DFT results

| compound | space group | case | theory | result |
|---|---|---|---|---|
| Ge₄S₃Se | P1̄ | Pt-for-Ge substitution (Pt_Ge), ordered alloy, Wyckoff position 2i with 2 S and 1 Se neighbors at an average distance of 2.48 Å | r²SCAN+rVV10 | Bader charge of the Pt atom (defect charge +1) 0.12 e; Bader charge of the Pt atom (defect charge 0) -0.02 e; Bader charge of the Pt atom (defect charge -2) -0.21 e; Bader charge of the Pt atom (defect charge -4) -0.52 e |
| indium antimonide | - | Pt interstitial defect (Ptᵢ) | r²SCAN+rVV10 | Bader charge of the Pt atom (defect charge 0) -0.78 e |